r2SCAN+rVV10 run on NbRbSe2 [P63/mmc] finished: shear modulus = 40 GPa, E-modulus = 99 GPa
r2SCAN+rVV10 run on GeLiMgS3 [P-31m] finished: shear modulus = 34 GPa, E-modulus = 84 GPa
r2SCAN+rVV10 run on BiInO6Te [P312] finished: shear modulus = 56 GPa, E-modulus = 148 GPa
PBEsol run on Zr4C3As [P63/mmc] finished: shear modulus = 125 GPa, E-modulus = 310 GPa
r2SCAN run on CaHf3N4 [R-3m] finished: shear modulus = 161 GPa, E-modulus = 390 GPa
r2SCAN run on O28Rb6Ta5V5 [Cm] finished: shear modulus = 48 GPa, E-modulus = 120 GPa
r2SCAN run on LaAlGe3O9 [R-3] finished: shear modulus = 52 GPa, E-modulus = 141 GPa
r2SCAN run on AlBiPd2 [P4/nmm] finished: shear modulus = 33 GPa, E-modulus = 88 GPa
r2SCAN+rVV10 run on SrTi4Zn [P-3m1] finished: shear modulus = 24 GPa, E-modulus = 60 GPa
r2SCAN run on double perovskite Ba2O6WZn finished: shear modulus = 62 GPa, E-modulus = 162 GPa
r2SCAN+rVV10 run on As2Ba4Bi5 [P2/m] finished: shear modulus = 12 GPa, E-modulus = 34 GPa
r2SCAN run on Ag2Nb3S6 [Cmc21] finished: shear modulus = 33 GPa, E-modulus = 88 GPa
r2SCAN run on Au2Hf3Zr4N6 [R-3m] finished: shear modulus = 119 GPa, E-modulus = 300 GPa
r2SCAN run on YPtSbO6 [P-31c] finished: shear modulus = 73 GPa, E-modulus = 191 GPa
r2SCAN run on Cu2GeMgSe4 [Pmn21] finished: shear modulus = 25 GPa, E-modulus = 65 GPa
r2SCAN run on Zn11Zr [I41/amd] finished: shear modulus = 44 GPa, E-modulus = 115 GPa
r2SCAN+rVV10 run on BeTeZr [P-3m1] finished: shear modulus = 29 GPa, E-modulus = 74 GPa
r2SCAN run on Hf4InS8 [R-3m] finished: shear modulus = 18 GPa, E-modulus = 46 GPa
r2SCAN run on As2NaSc4Te3 [P63/mmc] finished: shear modulus = 37 GPa, E-modulus = 91 GPa
r2SCAN run on AlInN4TiZn [Pc] finished: shear modulus = 74 GPa, E-modulus = 194 GPa
r2SCAN run on Dy2O12W3 [R-3c] finished: shear modulus = 15 GPa, E-modulus = 41 GPa
r2SCAN run on TiTaMoC3 [Cmcm] finished: shear modulus = 221 GPa, E-modulus = 540 GPa
r2SCAN run on TaGaSb [P4/nmm] finished: shear modulus = 89 GPa, E-modulus = 219 GPa
r2SCAN run on Ba8Mo8O31(O2) [P1] finished: shear modulus = 25 GPa, E-modulus = 65 GPa
r2SCAN+rVV10 run on F4K3O2TiTl [Cm] finished: shear modulus = 15 GPa, E-modulus = 41 GPa
r2SCAN run on Al2CuNaSi [I4/mmm] finished: shear modulus = 35 GPa, E-modulus = 88 GPa
r2SCAN+U+rVV10 run on Bi10MnTe7 [P-3m1] finished: shear modulus = 21 GPa, E-modulus = 52 GPa
r2SCAN+rVV10 run on Bi15F32NaO8 [P1] finished: shear modulus = 30 GPa, E-modulus = 77 GPa
r2SCAN run on InMo4N2Pd [P2/m] finished: shear modulus = 87 GPa, E-modulus = 233 GPa
r2SCAN run on Ba2Cr2LiMg4O24P4Tl [R3] finished: shear modulus = 39 GPa, E-modulus = 93 GPa
r2SCAN+rVV10 run on BaCl2In2O6Sr3 [P21] finished: shear modulus = 40 GPa, E-modulus = 103 GPa
r2SCAN run on Co2FeP3 [Pnma] finished: shear modulus = 137 GPa, E-modulus = 339 GPa